{"compound": "monoclinic (P21/c) ZrO2 with Ca on 6.25% of the cation sites and compensating vacancies on 3.12% of the O sites", "system": "clamped to the polar phase's (001) plane at +2% biaxial strain, in its own lowest orientation, one quasi-random Zr30Ca2O62 cell", "method": "r2SCAN+rVV10", "β [deg]": 98.7, "volume per cation site [Å3]": 35.35, "in-plane film stress, averaged over the two in-plane directions (tensile > 0) [GPa]": -0.6}
{"compound": "monoclinic (P21/c) HfO₂ with La on 12.5% and Si on 6.25% of cation sites and compensating vacancies on 3.12% of O sites", "system": "unstressed, disorder represented by a single Hf₂₆La₄Si₂O₆₂ quasirandom cell", "method": "r2SCAN+rVV10", "remark": "a more distorted form of the stress-free monoclinic phase is lower", "β [deg]": 98.3, "volume per cation site [Å3]": 35.50}